magnesium ruthenium oxide (MgRu₂O₆) (space group P4₂/mnm) was studied in DFT-r2SCAN, where its maximum on-site magnetic moment equals 1.26 Bohr magnetons, its μ0M equals 0.00 T and its min(E_non-FM) − EFM equals -224 meV per magnetic atom.

Within r2SCAN+U, YFe₂AsF₄ (space group C2/m) is found to have a maximum on-site magnetic moment of 3.17 Bohr magnetons, a μ0M of 0.00 T and a min(E_non-FM) − EFM of -110 meV per magnetic atom.